Calculated properties

Q: What does r2SCAN+rVV10 give for wurtzite AlN co-doped with Ca (16.7% of cation sites) and Zr (16.7% of cation sites) (0% biaxially strained (0001) film, disorder represented by a single Al32Ca8Zr8N48 SQS, concerted polarization flip through the flat-layered hexagonal structure) (remark: this method missed its lab check; real films switch at far lower fields)?
A: The intrinsic coercive field from the path's steepest slope (forward) is 27.4 MV/cm and the intrinsic coercive field from the path's steepest slope (backward) is 27.4 MV/cm.